Simulation summary

| formula | space group | system | method | remark | result | experiment |
|---|---|---|---|---|---|---|
| face-centered cubic silver | - | Li on a lattice site, substitution level 1/27 | SevenNet-0 (machine-learned potential) | - | substitution energy E_sub -0.63 eV | - |
| TiO2 | P3221 | (10-11) surface, 3.9 Å film | HSE06 | - | IP 8.52 eV | TiO2 (phase not stated): ionisation energy = 7.3 eV |
| Zr4PtZn | - | (100) film, about 11 Å thick ({001} on the underlying tetragonal axes) | LDA | - | WF 4.06 eV | - |
| Hf2ZrSe3Te3 | Cm, monoclinic | 2D form, 1 monolayer | PBE+D3(BJ) | - | formation enthalpy -0.96 eV per atom | - |
| In3P2As | I-4m2, tetragonal | (100)-oriented surface, 8.5 Å thick film | HSE06 | - | calculated Eg^dir 1.695 eV | - |
| Cd2SeTe | R3m | Sb substituting for Te, under -1.2% of biaxial strain in the (0001) plane ({111} on the underlying cubic axes), 1 in 7 | revPBE+D3(BJ) | doubtful: it includes the strain energy of another functional's geometry | substitution energy E_sub 1.69 eV | - |
| CdHgSTe | P3m1 | - | PBEsol | - | mean atomic volume 29.7 Å³ per atom | - |
| TiMoN2 | P-6m2, hexagonal | substitutional Sn impurity at the Mo site, x_Sn = 12.5% | r2SCAN | - | density of electronic states g(E) within roughly 0.4 eV on either side of the Fermi level 0.463 states/eV per atom | - |